formula	space group	case	method	remark	surface energy per unit area [J m-2]
C49 hafnium disilicide	Cmcm	(110) surface, thickness t = 14.3 Å	PET-OMAD-S (machine-learned potential)	-	1.98
NiAs-type titanium(II) sulfide	-	(101̄0) surface, thickness t = 11.0 Å	MACE-MPA-0 (machine-learned potential)	-	0.94
Be₂Co₄GaGe (beryllium cobalt gallium germanide)	R3̄m	(112̄0) surface, thickness t = 7.7 Å	GGA-PBEsol	-	2.41
FeCo₂Pt intermetallic	Pmmm	(110) surface, thickness t = 8.4 Å	GGA-PBE	doubtful: it includes the strain energy of another functional's geometry	2.05
AuCuSn₈ intermetallic	C222	(010) surface, thickness t = 18.3 Å	GGA-PBEsol	doubtful: it includes the strain energy of another functional's geometry	0.52
FeGa	Pm-3m	(110) surface, 10.2 Å film	r²SCAN	-	0.77
alpha-Ga2O3	R-3c	(0001) surface, 6.7 Å film	PBE+D3	doubtful: it includes the strain energy of another functional's geometry	1.28
ordered Hf₀.₅Ti₀.₅MoSi₂	C2/m	(100) surface, thickness t = 12.5 Å	GGA-PBEsol	-	2.47
SnGeSb₂Te₅	Cm	(010) surface, thickness t = 9.3 Å	GGA-PBE	-	0.18
Ta₂Mo intermetallic	Fmmm	(001) surface, thickness t = 13.6 Å	PET-MAD-S 1.6 (machine-learned potential)	-	2.61
CaCl2-type calcium bromide	-	(001) surface, thickness t = 8.6 Å	GGA-PBEsol	-	0.33
ordered Ga₀.₇₅Al₀.₂₅P₀.₂₅As₀.₇₅	R3m	(112̄0) surface, thickness t = 7.9 Å	PET-MAD-S 1.6+D3(BJ) (machine-learned potential)	-	0.90
InAl₂P₂As	P3m1	(112̄0) surface, thickness t = 6.0 Å	GGA-PBEsol	-	0.85
Ti₂Mo₅ intermetallic	C2/m	(100) surface, thickness t = 9.8 Å	EAM (force field)	-	1.94
rock-salt AgCl	Fm-3m	(001) surface, 13.6 Å film	PW91	doubtful: it includes the strain energy of another functional's geometry	0.11
AlH3	Pnnm	(010) surface, 7.3 Å film	GGA-PBE	doubtful: it includes the strain energy of another functional's geometry	0.25